Sn₂Ge₃ in Imma, no. 74
functional: PET-OMAD-S (machine-learned potential)
remark: metallic, and in good metals electrons carry most of the heat; the lattice part leaves out scattering by electrons, so may be too high
frequency of the lowest Γ-point optical mode (negative values denote imaginary frequencies): 36.28 cm^-1
lattice thermal conductivity (κ_xx + κ_yy + κ_zz)/3 at 300 K: 10.82 W m-1 K-1
direction-averaged lattice contribution to the thermal conductivity at 300 K with every element isotopically pure: 11.30 W m-1 K-1

Zn3S2Se in P63mc
functional: Stillinger-Weber (force field)
average volume per atom: 20.9 Å³ per atom

Rb₂SeI₄ in I4/mmm, no. 139
functional: r²SCAN
average volume per atom: 47.4 Å³ per atom

AlRuTa₂N₂ in P4/nmm, no. 129
functional: PET-MAD-S 1.6 (machine-learned potential)
remark: without LO-TO splitting
highest optical phonon frequency at Γ: 619 cm^-1